Q: What does HSE06-D3(BJ)//r2SCAN+rVV10 with a CCSD(T) cluster correction give for the reaction SnCl4(g) + H* → SnCl3* + HCl(g) (exchange with a surface group; the two bonds swap partners) at a surface Si atom on H-terminated Si(110) (slab model with a 1.25 nm² lateral cell) (remark: not checked against measurements)?
A: The activation energy from the adsorbed state is 2.19 eV, the relative energy of the transition state (zero = separated reactants) is 1.77 eV, the activation energy of the reverse reaction starting from the adsorbed products is 2.22 eV and the overall energy barrier including desorption (largest rise from any state to a later one) is 2.19 eV.

Q: What does ωB97M-V//r2SCAN+rVV10 give for the reaction O-SiMe3* + H2O → O-H* + SiMe3(OH) (inhibitor's displacement; following O-H* + SiMe3(NMe2) → O-SiMe3* + HNMe2; the grafted Si is bonded to one O of the surface) on α-cristobalite SiO2(101) terminated by 4.9 non-geminal single silanol groups per nm² (slab model with a 1.63 nm² lateral cell) (remark: not checked against measurements)?
A: The activation energy from the adsorbed state is 1.72 eV, the relative energy of the transition state (zero = separated reactants) is 1.10 eV and the activation energy of the reverse reaction starting from the adsorbed products is 1.43 eV.